formula, case, theory, remark, energy of the final state relative to the neutral site alone and H2 in the gas [eV]
near-interfacial O vacancy in the am-Al2O3/ZnO(11-20) heterostructure, "1.7 Å into the amorphous Al2O3 from interface 1, total charge 0, reaction: the O vacancy + H2 → 2 H on its cations", HISS, one path at one site in one model; the products have a lower arrangement; not checked against measurements, -0.25